First-principles data

r²SCAN predicts that a Ga atom (bonded to 4 O; 3.37 Å from the defect) at interstitial H (charge -1; as H on metal; nearest metals Ga at 1.6 Å, Zn at 1.7 Å, In at 3.3 Å, Ga at 3.4 Å and In at 3.4 Å) in a-InGaZnO4 at a low density of 5.24 g/cm³ (remark: such values missed their lab check; a learned potential made the glass; usually not the lowest form at this charge) has a ⁷¹Ga NMR quadrupolar coupling parameter C_Q of -13.1 MHz and a ηQ of 0.08.

r²SCAN with HSE06 band edges gives interstitial Mg (Mg(i)) in alpha-silicon nitride (dopant-favourable growth limit, μ_Mg − μ_Mg(elemental) = -1 eV) (remark: a lower state may be missing; not checked against measurements) a ΔEf(q = +2) with the Fermi energy at the VBM of -3.76 eV, a ΔEf(q = +1) with the Fermi energy at the VBM of 0.90 eV, a ΔEf(q = 0) with the Fermi energy at the VBM of 5.27 eV and a defect formation energy at mid-gap of 2.37 eV.

rev-vdW-DF2 on r²SCAN+rVV10 geometries predicts that the reaction P-O + H2O → P-OH + H-O of one molecule with one P-O bond in PSG with a 1:8 P:Si atomic ratio (modeled as Si32P4O74) (one reaction site chosen for a low transition state: 1.56 Å bond, attacked P 4-fold coordinated by O, leaving O linked to 1 P and 1 Si at 153° from the bond) (remark: barely checked against measurements; the glass is a bond-switching model; other bonds change too; probably about 0.2 eV too low, to judge by coupled cluster on molecules; the highest of 2 saddles; the H passes by way of another atom; a higher saddle may lie on the way) has a reaction barrier measured from the free molecule and the empty glass of 0.82 eV and a reaction barrier measured from the molecule's most stable state beside the bond of 1.20 eV.

r²SCAN+rVV10 with PBEsol's Born charges and ε∞ gives anatase TiO2 with 2 In for Ti and 1 O vacancy in 12 formula units (lowest arrangement found, stress-free, space group P1, the ideal anatase cell's axes a ≤ b, single domain at 0 K and fixed strain) (remark: this method missed its lab check) an a-axis large-signal dielectric constant κ for a ±1 MV/cm field swing of 38.7, a field-induced polarization along a at 1 MV/cm (stiffer sense) of 3.28 μC/cm², a stored energy density ∫E dP from 0 to 1 MV/cm along a, in the stiffer sense of 1.62 J/cm³, a dielectric polarisation induced along a by a 1 MV cm⁻¹ field in the higher-permittivity sense of 3.39 μC/cm² and a dielectric energy density under 1 MV/cm applied in the more polarizable sense along a of 1.70 J/cm³.

B3LYP-D4/C-PCM gives the first transition state for Si–O bond cleavage in Si(OSiH3)3-OH (SiO2 cluster model) by NH3 in water (3 further explicit waters, etchant at 1 mol/L, associative path; at this point: Si-N forms) a Si–O distance to the leaving group of 1.634 Å, an absolute value of the imaginary frequency of 100 cm⁻¹, a forming Si–N bond distance of 2.625 Å and a bond angle between the attacking and departing groups of 81 deg.

CCSD(T)//ωB97X-D3(BJ) predicts that the gas-phase dissociative ionization e⁻ + n-C6H14 → nPr⁺ (rearranged) + nPr + 2 e⁻ (parent molecule: hexane) has a 0 K thermochemical threshold energy of 11.03 eV.

CCSD(T)//ωB97X-D3(BJ) predicts that dissociative electron attachment to gas-phase Rh(CO)(NO) forming NO⁻ and Rh(CO) (remark: not checked against measurements; some of this molecule's thresholds have a large triples correction) has a 0 K thermochemical threshold energy of 2.50 eV.

ωB97M-V//ωB97X-D3(BJ) gives the gas-phase dissociation c-C4H6F2 → C4H6F (SMILES F[C]1CCC1) + F (parent molecule: 1,1-difluorocyclobutane) (remark: not checked against measurements) a BDE at 0 K of 5.27 eV.

r²SCAN predicts that slip on (110) with slip vector [001] in BeCu (Pm-3m, cubic) (remark: not checked against measurements; the true top may lie between two points) has a γus (normal and lateral relaxation) of 749 mJ/m² and a fraction of the full slip at which the generalized stacking fault energy peaks, also relaxed laterally of 0.26.

ωB97M-V//ωB97X-D3(BJ) predicts that gaseous RuF(CO)3 (name: tricarbonylfluororuthenium) has a spin multiplicity of the ground state of 2.

transition-state theory on RPBE with r²SCAN+rVV10's prefactor gives a single Co adatom on the Ta(110) surface whose outermost layer is one-quarter Sn (remark: not checked against measurements; functionals disagree on its spin; the added element's arrangement is assumed; the prefactor is assumed, and may be tenfold off) an atomic exchange rate per path, adatom with surface atom, at 25 °C of 260 s⁻¹, an atomic exchange rate per path, adatom with surface atom, at 100 °C of 27000 s⁻¹, an atomic exchange rate per path, adatom with surface atom, at 250 °C of 5.4e+06 s⁻¹ and an atomic exchange rate per path, adatom with surface atom, at 400 °C of 1e+08 s⁻¹.

RPBE gives Ta on Ni's site in Ni (Fm-3m) (remark: this method missed its lab check) a defect relaxation volume of 6.4 Å^3, a rate of change of formation energy with (111) in-plane biaxial tensile strain of -102 meV/% and a dE_f/dε (uniaxial stress ∥ [100], tensile ε > 0) of -21 meV/%.

r²SCAN ΔSCF on r²SCAN+rVV10 geometries predicts that a Ge atom (in Cl3Ge; bonded to 3 Cl, and to Co of the surface) of reacted GeCl4 (split into Cl3Ge (on Co and Si) and Cl (on Co and Si)) on pristine CoSi2(111) terminated by a complete Si–Co–Si triple layer (areal coverage of 0.91 per square nanometer) (remark: its lab check passed, but had no case like this; a 3p hole stands in for the 3d one; other products may be lower) has a Ge 3d5/2 binding energy (referenced to the Fermi level, calibrated to one measured line) of 30.56 eV.

LDA predicts that a parallel bilayer of MoSe2 midway between AbA BcB and AbA CaC stacking (under a vertical pressure of 4 GPa, sites lettered from the bottom, anions in capitals) (remark: not checked against measurements) has a ΔH relative to AbA BcB of 49.71 meV per unit cell and a perpendicular distance between facing atomic planes of neighbouring layers of 2.850 Å.

ωB97M-V//ωB97X-D3(BJ) predicts that gaseous PtBr(CO)⁺ (cation of: bromo(carbonyl)platinum) has a spin multiplicity of the ground state of 1.

HSE06 gives H_i point defect near the interface of a-HfO2 on a-SiO2 (in a-SiO2 2.1 Å from interface 1, bound to 1 O at charge +1, to 1 Hf + 1 Si at charge -1, Fermi energy at the a-HfO2 valence-band edge, against the isolated H2 molecule) (remark: one site in one model; not converged with the cell's size; its depth differs with its charge; not checked against measurements) a defect formation energy in charge state -1 of 4.27 eV.

PBEsol gives antipolar orthorhombic (Pbca) HfO2 doped with 50 cat.% Zr (cell and ions relaxed to zero stress, single Hf16Zr16O64 SQS cell) a shortest cell edge in the pseudocubic setting of 5.006 Å, an intermediate pseudo-cubic cell parameter of 5.058 Å and a longest cell edge in the pseudocubic setting of 5.233 Å.

RPBE on r²SCAN geometries gives Ta-site Si in amorphous Ru37Ta37N26 (mean value over the sites sampled) (remark: not checked against measurements; a learned potential made the glass; only 2 sites gave a value; sites were chosen for an easy hop of the host's atom) a hopping barrier to a neighbouring vacant Ta site of 0.74 eV.

ωB97M(2)//PBE0-D3(BJ) predicts that the gas-phase reaction SiMe(OH)3 → Si(OH)3 + Me has a BDE at 298 K of 411.8 kJ/mol.

HSE06 predicts that an O-site vacancy (V(O)) in hafnia (Pca2_1, orthorhombic) (4-coordinate O site, mean O–Hf bond length 2.18 Å, spin-only moments 0 μB (charge +2) and 1 μB (charge +1), charge +1 in a higher-lying local minimum) (remark: such values missed their lab check) has a lattice relaxation energy in charge state +2, starting from the relaxed structure of charge state +1 of 1.40 eV, a SHR in charge state +2, from the geometry of charge state +1 of 65, an effective phonon energy ħΩ in charge state +2, along the +2/+1 configuration coordinate of 18 meV, a lattice relaxation energy in charge state +1, starting from the relaxed structure of charge state +2 of 1.48 eV, a SHR in charge state +1, from the geometry of charge state +2 of 62 and an effective phonon energy ħΩ in charge state +1, along the +2/+1 configuration coordinate of 21 meV.

r²SCAN+rVV10 predicts that the reaction [C4H9S]* + HfCl4 → Cl* + [C4H9S]HfCl3* at a full inhibitor layer of butanethiol (bound by BuSH → C4H9S* + ½ H2; 5.9 per nm²), less one molecule per cell, on clean Mo(110) (cell footprint 1.54 nm²) has a dTS(Hf–S), reacting atoms of 2.47 Å, a dTS(Hf–Cl), reacting atoms of 3.46 Å and a dTS(Cl–Mo), reacting atoms of 2.70 Å.

LAK on r²SCAN geometries gives 1.85 at.% B-substituted Si (Fd-3m, impurity density 9.2×10²⁰ cm⁻³) (neutral dopants in a periodic supercell, undoped r2SCAN lattice parameters, without SOC) (remark: not checked against measurements) a ratio of doped to pristine band group velocity at the Fermi level, with supercell folding corrected for of 1, a band-unfolding weight on the Fermi surface of 99 %, a boron admixture in the band at the Fermi energy of 2.6 % and a Fermi-surface band character from the original atom on the dopant site, before substitution of 1.9 %.

PBEsol on r²SCAN geometries predicts that one impact of a neutral 4 eV Xe atom on bare Pt(111) (incident at 45° from the normal, on a line that passes 1.72 Å from Pt at the top and 1.99 Å from Pt at the top, slab at 0 K, at the moment of the greatest force on the projectile) (remark: not checked against measurements; one trajectory, not a mean) has a potential energy referenced to the undisturbed surface and a distant projectile of 1.00 eV.

PBEsol + Boltzmann transport with a constant relaxation time predicts that InRhY (P-62m, hexagonal) (r²SCAN geometry) (remark: the same calculation in r2SCAN missed its lab check on Hall coefficients for a constant mean free path; so anisotropic that a polycrystal's value can lie far from the mean) has an ordinary RH (B ∥ a, B → 0, 295 K) of -0.908 ×10⁻¹⁰ m³/C, a 295 K low-field ordinary Hall coefficient (B along c, electrons negative, holes positive) of -8.62 ×10⁻¹⁰ m³/C and a direction-averaged ordinary low-field Hall coefficient RH at 295 K (negative for electrons) of -3.48 ×10⁻¹⁰ m³/C.